First-principles data

Compound  Space group  Case  Method  Result
PdSeSn  P213, No. 198  (100) surface plane  DFT-r2SCAN  E_vac − EF 5.00 eV
In2O4Sr  Fd-3m, No. 227  -  DFT-r2SCAN  ρ 5.96 g/cm³; formation energy ΔEcp relative to the most competing phases 60 meV atom⁻¹; cohesive energy of the solid 4.75 eV/atom
B2Co3Th  P6/mmm, No. 191  non-spin-polarized  DFT-r2SCAN  formation energy from the elements -0.36 eV/atom
BiInO4  Cmmm, No. 65  -  r²SCAN+rVV10  shear elastic modulus 64 GPa; elastic modulus 170 GPa
Li7W5O16  Cm  -  HSE06, on the structure from r²SCAN+U+rVV10  optical permittivity ε_opt 4.39
Ta6Nb5Rh  Immm  wavelength: 633, thickness: 10  DFT-PBEsol  ⟨σ_abs⟩/V over the 400–700 nm band for a small sphere in H₂O 12.8 μm² per μm³; ⟨σ_abs⟩/V over the 700–1350 nm band for a small sphere in H₂O 3.5 μm² per μm³; average interband ε2 from 800 to 2500 nm 46.5
OSn2Zr6  P4/mnc, No. 128  -  DFT-PBEsol  formation energy from the elements -0.94 eV/atom
BeCu2SnTe4  I-4, No. 82  -  r²SCANh  computed direct band gap 1.05 eV; ρ 5.89 g/cm³; formation energy ΔEcp relative to the most competing phases 0 meV atom⁻¹